DFT results

yttrium cobalt osmium silicide Y$_2$CoOs$_3$Si$_4$ (space group #115), neutral vacancy on the Y sublattice (VY), in the yttrium-rich limit; r2SCAN meta-GGA; E$_{form}$: 5.1 eV
ordered Sc$_{1.5}$Al$_{0.5}$N (space group #194), neutral vacancy on the Al sublattice (VAl), in the aluminum-rich limit; r2SCAN meta-GGA; E$_{form}$: 2.0 eV
nickel silicide Ni$_3$Si (space group #82), neutral vacancy on the Ni sublattice (VNi), in the nickel-rich limit; r2SCAN meta-GGA; E$_{form}$: 1.2 eV
Zr-Pt-In compound Zr$_5$Pt$_2$In$_4$ (space group #62), neutral vacancy on the In sublattice (VIn), in the indium-rich limit; r2SCAN meta-GGA; E$_{form}$: 2.2 eV
NaCa$_{12}$BiSn$_4$Te$_{18}$ (space group #123), neutral vacancy on the Ca sublattice (VCa), in the calcium-rich limit; r2SCAN meta-GGA; E$_{form}$: 4.3 eV
strontium protactinium nitride Sr$_2$PaN$_3$ (space group #70), neutral vacancy on the N sublattice (VN), in the nitrogen-rich limit; r2SCAN meta-GGA; E$_{form}$: 3.6 eV
Al20AsN19 (space group Pm), neutral N vacancy, N-rich; r2SCAN meta-GGA; E$_{form}$: 4.3 eV
Gd2Pd2O7 (space group Fd-3m), neutral O vacancy, O-rich; r2SCAN meta-GGA; E$_{form}$: 2.4 eV
titanium molybdenum nitride Ti$_{18}$Mo$_6$N$_{23}$ (space group #47), neutral vacancy on the N sublattice (VN), in the nitrogen-rich limit; r2SCAN meta-GGA; E$_{form}$: 1.1 eV
lithium indium selenide LiIn$_5$Se$_8$ (space group #212), neutral vacancy on the In sublattice (VIn), in the indium-rich limit; r2SCAN+rVV10; E$_{form}$: 3.7 eV
manganese aluminum silicide MnAlSi (space group #107), neutral vacancy on the Al sublattice (VAl), in the aluminum-rich limit; r2SCAN meta-GGA; E$_{form}$: 3.0 eV
lutetium hafnium oxide Lu$_2$Hf$_2$O$_7$ (space group #12), neutral vacancy on the Hf sublattice (VHf), in the hafnium-rich limit; r2SCAN meta-GGA; E$_{form}$: 14.4 eV
titanium molybdenum nitride Ti$_{25}$Mo$_5$N$_{29}$ (space group #83), neutral vacancy on the N sublattice (VN), in the nitrogen-rich limit; r2SCAN meta-GGA; E$_{form}$: 0.9 eV
Li2MgHfO4 (space group P-4m2), neutral O vacancy, O-rich; r2SCAN meta-GGA; E$_{form}$: 7.3 eV
hafnium niobium germanide Hf$_7$Nb$_{42}$Ge$_{23}$ (space group #6), neutral vacancy on the Nb sublattice (VNb), in the niobium-rich limit; r2SCAN meta-GGA; E$_{form}$: -0.1 eV
calcium zirconium sulfide CaZrS$_3$ (space group #148), neutral vacancy on the S sublattice (VS), in the sulfur-rich limit; r2SCAN+rVV10; E$_{form}$: 4.4 eV